First-principles data

Compound; Symmetry; Case; Theory; Remark; Result
ordered PtIn₀.₅Ga₀.₅; P4/mmm, no. 123; -; MACE-MPA-0 (machine-learned potential); without LO-TO splitting; top zone-centre optical mode 170 cm^-1
ordered Sc₀.₅In₀.₅N; R3̄m, no. 166; (0001) in-plane biaxial strain of +2.4%; PBEsol; -; "strain energy per atom 17.65 meV/atom; mean in-plane normal stress in the tension-positive convention 9.639 GPa"
CuGaCl₄; I4̄, no. 82; -; PBEsol; without LO-TO splitting; top zone-centre optical mode 352 cm^-1
Bi₂InSe₄Cl; C2/m, no. 12; -; PET-MAD-S 1.6 (machine-learned potential); doubtful: it relaxed to a cell whose proportions differ from the given one's by over 8%; mean atomic volume 27.5 Å3/atom
Sc₃GaO; Pm3̄m, no. 221; -; HISS; -; computed energy gap 0.00 eV
LaRh₂NiB; P4/mmm, no. 123; -; HSE06; without LO-TO splitting; top zone-centre optical mode 459 cm^-1
GaAl3As3P; R3m; -; PET-OMAD-S (machine-learned potential); -; mean atomic volume 22.2 Å3/atom
Mo; Im-3m; +1% uniaxial strain along [110]; HLE17; -; "DOS near EF (about ±0.2 eV) 0.743 states/eV per atom; average Fermi velocity 7.597 10⁵ m/s"
2H-tantalum disulfide; -; (0001) in-plane biaxial strain of -1.5%; r2SCAN+D3(BJ); -; relative change in the (0001) interplanar spacing 0.346 %
NaAgLiSb; P63mc; -0.5% biaxial strain in the (0001) plane; PET-OMat-S (machine-learned potential); without LO-TO splitting; top zone-centre optical mode 323 cm^-1
TaTiCN; R3m, no. 160; -; LDA; -; "DOS near EF (about ±0.2 eV) 0.339 states/eV per atom; average Fermi velocity 6.518 10⁵ m/s"
ScAs₃Se₆; R3m, no. 160; -; PET-OMat-S+D3(BJ) (machine-learned potential); -; "shear modulus (VRH average) 22.52 GPa; isotropic Young's modulus in the Voigt–Reuss–Hill (VRH) scheme 55.92 GPa; C11 87.15 GPa; C12 27.25 GPa; C13 17.85 GPa; C33 44.54 GPa"
AgZr₂Sn; I4/mmm, no. 139; -; r2SCAN; doubtful; (ρλ)_c 28.71 10⁻¹⁶ Ω m²
gold(I) chloride; I4₁/amd, no. 141; (001) in-plane biaxial strain of +1.5%; MACE-MPA-0 (machine-learned potential); -; mean atomic volume 29.8 Å3/atom
Nb₂W₂CN₃; Pm, no. 6; -; PBEsol; -; mean atomic volume 10.4 Å3/atom
CoPdNi₄; Cmmm, no. 65; (001) in-plane biaxial strain of +2.25%; EAM (force field); without LO-TO splitting; top zone-centre optical mode 288 cm^-1
K₂CdGeO₄; I4̄, no. 82; -; SevenNet-l3i5 (machine-learned potential); -; wavenumber of the lowest-lying optical phonon at the Brillouin zone centre (negative if imaginary) 70.10 cm^-1
NiSiGe; F4̄3m, no. 216; in the unit cell of NiAlGe; r2SCAN; -; "DOS near EF (about ±0.2 eV) 0.312 states/eV per atom; average Fermi velocity 7.729 10⁵ m/s; maximum local spin moment 0.000 μ_B; Drude plasma energy ħω_p averaged over directions 6.179 eV; product of resistivity and electron mean free path, averaged over directions 11.47 10⁻¹⁶ Ω m²"
HfPdGe; F4̄3m, no. 216; -; LDA; -; "hole effective mass (harmonic mean over directions) 0.459 mₑ; shear modulus (VRH average) 62.95 GPa; isotropic Young's modulus in the Voigt–Reuss–Hill (VRH) scheme 167.1 GPa; C11 216.6 GPa; C12 133.4 GPa"
VCl2; C2/m; +4.5% shear strain between [010] and [001]; rVV10; -; net magnetization 0.00 μB per atom
Hf₂ZrAl₃; Cmmm, no. 65; -; HSE06; without LO-TO splitting; top zone-centre optical mode 303 cm^-1
Pr₂Zr₂O₅S₂; I4/mmm, no. 139; -; PBEsol; -; net magnetization 0.36 μB per atom
La₂InSn₃Al₄; Amm2, no. 38; in the unit cell of La₂InGa₃Al₄; PBEsol; -; wavenumber of the lowest-lying optical phonon at the Brillouin zone centre (negative if imaginary) -27.20 cm^-1
BaLaTe₂; R3̄m, no. 166; ε_biax = +2% in the (0001) plane, all other strains zero; PBEsol; -; wavenumber of the lowest-lying optical phonon at the Brillouin zone centre (negative if imaginary) 80.32 cm^-1